r2SCAN+rVV10 run on Ni-Cu-Al compound Ni5CuAl6 [No. 65], (010) surface plane, 18.3 Å thick film finished: work function = 4.86 eV
r2SCAN run on RuNiSnSi (ruthenium nickel tin silicide) [No. 31], (100) surface plane, 3.7 Å thick film finished: work function = 4.73 eV
optB88-vdW run on cubic ZrN (110) surface, 9.7 Å thick film finished: work function = 3.09 eV; vs measured: ZrN (Fm-3m): work function = 3.9 eV
PBE run on B31 RhGe (001) surface, 6.5 Å thick film finished: work function = 4.56 eV